DFT results

crystal	system	method	remark	ionization energy [eV]
cadmium iodide	2D sheet, +3% in-plane biaxial strain	PBEsol	-	6.49
CaCdCl<sub>4</sub>	2D sheet	r2SCAN	-	8.45
Sb<sub>4</sub>S<sub>3</sub>SeTe<sub>2</sub>	2D sheet, uniaxially strained in-plane by +2.4%, normal to a shortest lattice vector	PBEsol	doubtful	5.20
BiSb<sub>3</sub>Se<sub>6</sub>	2D sheet, +2.25% in-plane biaxial strain	revPBE	-	5.47
MoSeTe	2D sheet	LAK	doubtful	5.71
Hf<sub>2</sub>ZrS<sub>6</sub>	2D sheet, -2% in-plane biaxial strain	PBEsol	-	6.14
Hf<sub>2</sub>TiSnS<sub>8</sub>	2D sheet, +3.2% in-plane biaxial strain	WC	-	6.54
GaTe	sheet, +1.2% biaxial strain in its plane	PBEsol	-	5.30
Mg<sub>2</sub>SnBr<sub>6</sub>	2D sheet	PBE	-	6.22
ZnTeMoO<sub>6</sub>	2D sheet, cell parameters taken from CdTeMoO<sub>6</sub>	r2SCAN	-	8.22
tin diselenide	2D sheet, cell parameters taken from SnS<sub>2</sub>	PBE0@PBE	-	6.30
HfSnSSe<sub>3</sub>	2D sheet, +3% in-plane biaxial strain	PBE	doubtful	6.00
germanium selenide	2D sheet	LDA	-	4.41
thallium(I) bromide	2D sheet	PBE	-	5.43
Sb<sub>6</sub>STe<sub>8</sub>	2D sheet	PBE	-	4.86
Bi<sub>2</sub>SeTe<sub>2</sub>	2D sheet	PBEsol	-	5.42
BiSbSeTe<sub>2</sub>	2D sheet, -1.5% in-plane biaxial strain	PBE0@PBE	doubtful: the step to a band edge, which was taken from another method's bands, may not hold here	5.46
WSeTe	2D sheet	HSE06	doubtful	5.67
NbReS4	sheet, +0.8% biaxial strain in its plane	PBEsol	-	5.74
In<sub>4</sub>TeSe<sub>2</sub>S	2D sheet	PBE+D4	doubtful	5.50
ordered SnS<sub>0.5</sub>Se<sub>0.5</sub>	2D sheet	LAK	-	4.45
ZrSSe	2D sheet	revPBE	-	5.73
ordered Cd<sub>0.5</sub>Mg<sub>0.5</sub>Cl<sub>2</sub>	2D sheet, +0.8% in-plane biaxial strain	PBE+D3(BJ)	-	7.94
ordered TiS<sub>1.5</sub>Se<sub>0.5</sub>	2D sheet, uniaxially strained by +1% along a shortest lattice vector	LDA	-	6.42
gallium selenide	2D sheet, uniaxially strained by +1% along a shortest lattice vector, transverse dimensions unchanged	PW91	-	5.85
SnPb<sub>3</sub>S<sub>2</sub>Se<sub>2</sub>	2D sheet	PBE	doubtful	4.42
HfSSe	2D sheet, uniaxially strained by +1.6% along a shortest lattice vector, transverse dimensions unchanged	HSE06	-	6.35
Zr<sub>3</sub>S<sub>5</sub>Se	2D sheet	PBE	-	6.19
InGaSSe	2D sheet	LDA	-	6.17
AlSb	sheet	rSCAN	-	5.22
bismuth telluride	2D sheet	PBEsol	-	5.41
tungsten ditelluride	2D sheet	PBEsol	-	4.76